First-principles data

Compound	Symmetry	Theory	L* value	a*	CIELAB b*	Chroma C*
Ca₃LaAu₂	Pmc2₁, no. 26	DFT-r2SCAN	83	0.00	3	3
Sr₂HfTaO₆	Fm3̄m, no. 225	DFT-r2SCAN	20	33	-10	34
Sc₃NiPd₂Ga₃	P6̄2m, no. 189	DFT-r2SCAN	79	-1	7	7
Zr₂RhZn	Amm2, no. 38	DFT-r2SCAN	79	1	7	7
Mg₅RhCu₄	P4/mmm, no. 123	DFT-r2SCAN	89	0.00	1	1
Ca₃Mg₇Pt₄	C2/m, no. 12	DFT-r2SCAN	86	-2	7	8
Y₄CuAu₃	Pmm2, no. 25	DFT-r2SCAN	82	-4	16	16
LaMgIn	P6̄2m, no. 189	DFT-r2SCAN	83	0.00	3	3